Task: estimate the r2SCAN result for oxygen vacancy near the interface of (0001)-oriented GaN with Al2SiO5 (2.5 Å into the amorphous Al2SiO5 from interface 2, the N face, (000-1), of GaN against Al2SiO5, at a site bonded to 1 Al + 1 Si) (remark: one site in one model; a nearby site is lower; a lower state of another sort isn't counted; not converged with the cell's size; a lower structure may be missing; the same calculation in HSE06 missed its lab check).
Answer: transition level above valence band of GaN (+2/0) 1.63 eV

Q: What does rev-vdW-DF2 give for CH2CH on the Al-terminated (10-11) surface of Ni2Al3?
A: The shortest bond from adsorbate C to surface Al is 1.99 Å, the longest C-H bond length within the adsorbate is 1.13 Å and the C-C bond length within the adsorbate is 1.52 Å.

Q: What does HSE06 give for a Si atom (bonded to 3 O at 1.62 to 1.68 Å and 1 Si at 2.48 Å; 1.3 Å from the defect's centre; 3.9 Å into the amorphous SiO2 from the interface) at an O vacancy (charge 0; 5.1 Å into the amorphous SiO2 from the interface) in a stack of SiO2 on Si3N4 (remark: one small model of the interface)?
A: The intrinsic-atomic-orbital (IAO) charge of Si (ground state) is 1.39 e.

Task: estimate the PBEsol result for Cl diffusion along the Σ13 (320)[001] symmetric tilt grain boundary in fcc Cu (remark: the same calculation in r2SCAN missed its lab check).
Answer: activation energy including any defect formation (along [001]) 1.18 eV and activation energy including any defect formation (along [2-30]) 1.51 eV

Task: estimate the RPBE at r2SCAN's lattice result for Be on Al's site next to a vacancy of As in zinc-blende AlAs in F-43m (charge 0, C3v symmetry, local vibrational mode: the highest of 2, 2-fold degenerate).
Answer: harmonic wavenumber (64-site cell, one k-point) 579 cm-1

Q: What does r2SCAN-D4/SMD//B3LYP-D4 give for the aqueous cleavage of the Ge-H bond of Ge(GeH3)(SiH3)2-H (a cluster model of SiGe) by HF2⁻ (3 further explicit waters, etchant at 1 mol/L, direct path with no adduct) (remark: this method missed its lab check; the change with temperature is unreliable; ωB97M-V's barriers for Ge and SiGe are far above those from measured etch rates)?
A: The log10 of the Eyring rate per bond in s⁻¹ (80 °C, 1 mol/L of etchant) is -7.1.

Q: What does r2SCAN+rVV10 give for the band of the antisymmetric stretch of H bonded to Mo and Si (mixed with the symmetric stretch of H bonded to Mo and Si; the higher in wavenumber of 2 such; one mode per cell) at the reacting site before the step SiH2Cl* → SiH2* + Cl* (earlier: SiH2Cl2 dissociates at its bond to Cl) on bare (110)-oriented Mo (1.1 nm² cell)?
A: The share of the named motion in the band is 71 %.

Q: What does r2SCAN+rVV10 give for a freestanding (110)-oriented nonpolar Pbcn Hf0.5Zr0.5O2 thin film with a thickness of 4 cation layers (indexed on a 5.0 × 5.7 × 5.2 Å cell, Hf and Zr in alternate planes, with 3 H2O taken up on each face per 39 Å² cell) (remark: not checked against measurements; it may have no barrier to the lower form; some molecules are loosely bound and turn easily; sensitive to the arrangement of H; only metastable)?
A: The mean cation Bader charge in cation layer 1 (counted from the face with the higher vacuum level) is 2.69 e, the mean cation Bader charge in cation layer 2 (counted from the face with the higher vacuum level) is 2.68 e, the mean cation Bader charge in cation layer 3 (counted from the face with the higher vacuum level) is 2.68 e and the mean cation Bader charge in cation layer 4 (counted from the face with the higher vacuum level) is 2.69 e.

Q: What does RPBE give for Co_Si at the coherent C54-TiSi2(001)/O-terminated SiO2(0001) (α-quartz) interface (one solute atom per 0.59 nm², matched at 1:1 surface cells, rotated by 0.1°, SiO2 strained by -2.9% and -3.4%, with a the shortest axis and c the longest) (remark: the same calculation in r2SCAN missed its lab check; an idealized interface, with no sites tried inside the SiO2; may depend strongly on the coverage; the conductor would break within itself first; the fracture surfaces are metastable; the bare oxygen-rich face may have a lower form)?
A: The Rice-Wang change in the work of separation per solute atom (negative if embrittling) (solute on the TiSi2 fracture surface) is -0.49 eV.

Q: What does HSE06 on r2SCAN geometries give for bulk GaAs (F-43m) in which 3.12% of the arsenic sites are occupied by phosphorus (impurity density 6.9×10²⁰ cm⁻³) (periodic array of neutral dopants, at the undoped r2SCAN lattice, no spin-orbit coupling) (remark: not checked against measurements)?
A: The band velocity relative to the undoped band's (corrected for the array's band folding, conduction band, at the level that one electron per dopant would reach) is 0.99, the spectral weight kept by the unfolded band (conduction band, at the level that one electron per dopant would reach) is 100 %, the share of the band on P (conduction band, at the level that one electron per dopant would reach) is 1.6 % and the share of the band on the replaced atom before doping (conduction band, at the level that one electron per dopant would reach) is 1.3 %.

Task: estimate the r2SCAN on HSE06 geometries result for a P–Ti defect pair (P_{Si}–Ti_{Si}) in 4H-SiC (4H polytype, charge 0, spin 1/2, on the quasi-cubic site of Si and the quasi-cubic site of Si, about C1 symmetry, nucleus: P with 4 C at 1.75 to 1.83 Å, part of the defect, 3.16 Å from the atom with the most spin) (remark: the isotropic part lacks core polarization).
Answer: isotropic ³¹P hyperfine coupling a 198 MHz and axial ³¹P hyperfine coupling b (A∥ = a + 2b) 5.85 MHz

Q: What does r2SCAN+rVV10 give for CO2 adsorbed on Ge(100)-(2×1) with one OH and one H per dimer, all OH on the same side of the row (coverage 0.78 per nm², intact)?
A: The shortest hydrogen bond (O-H···O, from the surface's H to the acceptor) is 2.08 Å and the largest change in C-O bond length on adsorption is 0.006 Å.

Q: What does r2SCAN give for hafnium impurity at the (10-12)[1-210] symmetric tilt boundary in hexagonal close-packed ruthenium (substituting on the most compressed Ru site, one solute atom per 0.69 nm²) (remark: this method missed its lab check)?
A: The segregation energy from a substitutional site in bulk Ru (negative if bound) is 0.19 eV.

Q: What does HSE06 on r2SCAN geometries give for a Zn atom (bonded to 4 O and 1 H; to 4 O without the defect; 1.88 Å from the defect) at an O vacancy with one H 3.9 Å away (charge -1; as H on metal; the missing O was bonded to 1 In and 3 Zn; the metals nearest to the vacant site are Zn at 1.5 Å, Zn at 1.7 Å, Zn at 1.8 Å, Zn at 2.6 Å and Zn at 2.9 Å) in a-In-Zn-O (cation ratio In:Zn = 1:3) (remark: such values missed their lab check; a learned potential made the glass; metals trap two of the electrons, and in HSE06 such forms are almost never as stable as charge +1)?
A: The quadrupole coupling C_Q of ⁶⁷Zn is -18.4 MHz.

Task: estimate the r2SCAN+rVV10 result for wurtzite GaN with 25% Sr and 25% Si on the cation sublattice (stress-free, one quasi-random Ga24Sr12Si12N48 cell).
Answer: effective coordination number of Ga 3.8, mean bond length of Ga 1.960 Å, effective coordination number of Sr 4.3, mean bond length of Sr 2.467 Å, effective coordination number of Si 3.6 and mean bond length of Si 1.751 Å

Task: estimate the HSE06 ΔSCF on r2SCAN+rVV10 geometries result for an O atom (in CHO2; bonded to C, and to Hf of the surface) of reacted HCOOH (split into CHO2 (on Hf) and H (on O)) on hydroxylated monoclinic HfO2 (001) facet with 7.6 μ-OH groups per nm² (coverage 0.95 per nm²) (remark: not checked against measurements; other products may be lower).
Answer: core-level O 1s binding-energy shift (relative to O bonded to C in gaseous HCOOH) -1.83 eV